Simulation summary

| Compound | Space group | Case | Theory | Remark | Result | experiment |
|---|---|---|---|---|---|---|
| rhombohedral TlHoTe2 | R-3m | - | r2SCAN+rVV10 | - | volumetric mass density 7.66 g/cm³; formation energy with respect to competing phases -53 meV atom⁻¹ | density 7.48 g/cm³ (α-NaFeO2 type, X-ray density) |
| NbVP | Pnma | (101) surface | r2SCAN | - | specific surface energy 2.30 J m⁻² | - |
| tetragonal ZnIn2SnAs4 | I-42m | As_{Sn} | a hydrogen-like model (on r2SCAN+rVV10's band mass) | a hydrogen-like estimate | EC − ED (DD-RSH-CAM) 0.00 eV; distance of the deepest charge transition level from the closer band edge, calculated with DD-RSH-CAM 0.00 eV | - |
| rhombohedral Sc2TiRe3 | R-3m | - | r2SCAN | - | E_f -0.34 eV per atom | - |
| zircon lutetium orthovanadate | - | (110) face | the study of adsorption in HSE06+D4 (starting from r2SCAN's structures) | - | energy of adsorption of OH from the D4-corrected HSE06 hybrid functional 1.96 eV | - |
| monoclinic Mn5O8 | C2/m | (100) face | r2SCAN | - | E_vac − E_VBM 4.36 eV | - |
| Ca5B3N6 | Im-3m | neutral N vacancy | r2SCAN with the RPA's correction | - | RPA-corrected nitrogen vacancy formation energy 2.71 eV | - |
| orthorhombic BaLaSi2 | Cmcm | - | r2SCAN | - | elongation ratio of the Wulff shape 1.36; equilibrium crystal shape (ECS) flatness 1.317; area fraction of the dominant facet family in the Wulff shape 24 %; area-weighted mean surface energy from the Wulff construction 0.68 J m⁻²; formation energy of a 5 nm nanoparticle -0.524 eV per atom; Wulff crystal sphericity 0.91 | - |
| CaAl2Si2-type BaMg2As2 | - | - | r2SCAN | - | hydrogenic donor binding energy 41.2 meV; effective donor Bohr radius aD 11.7 Å; static dielectric constant for point-charge screening 14.3 | - |
| tetragonal BaAgInSn2 | I-4m2 | (100) face | r2SCAN+rVV10 | - | work function Φ 3.64 eV | - |
| monoclinic CuCdGaS3 | Cm | - | r2SCAN | - | E_f -0.72 eV per atom | - |
| tetragonal ZnNi2O4 | I41/a | (110) face | r2SCAN | - | NH3 adsorption energy ΔE_ads in the molecular state from r2SCAN -1.47 eV | - |
| triclinic Sr4SiN4 | P-1 | - | r2SCAN | - | bulk modulus K 76 GPa | - |
| rhombohedral Ba3Ru2IrO9 | R-3m | (11-20) face | r2SCAN | - | specific surface energy 1.02 J m⁻² | - |
| orthorhombic MnFeSiO5 | Pnnm | - | r2SCAN+U | - | largest site-resolved magnetic moment 3.90 μB; magnetization 0.00 T; magnetic energy difference ΔE = E_other − EFM (lowest-energy other order) -56 meV per magnetic atom | - |
| rhombohedral RbInO2 | R-3m | - | r2SCAN+rVV10 | - | atomic volume 15.3 Å³/atom | - |